Calculated properties

a PdZn$_{5}$(010) slab (space group Amm2) (7.0 Å film) was studied in DFT-PBEsol, where its work function equals 4.3 eV.

Within optB86b-vdW, ordered MoSe$_{0.5}$Te$_{1.5}$ (space group Pm) is found to have a density of states within about 0.2 eV of the Fermi level of 0.314 states/eV per atom.